Compound & Case & Theory & Remark & Result \\
\hline
Ru(CH₂CHCH₂)* + O* -> Ru* + CH₂CHCH₂O* on ruthenium(0001) & - & r2SCAN+rVV10//rev-vdW-DF2 & this method puts whole depositions too far uphill & reaction energy (each species adsorbed separately) 0.94 eV \\
zinc-blende GeSi & B replacing Si (B_Si), chemical potentials referenced to the elemental phases & rev-vdW-DF2 with HSE06 band edges & not checked against measurements & formation energy with Fermi level in mid gap 0.46 eV; most stable charge with Fermi level in mid gap -1 e \\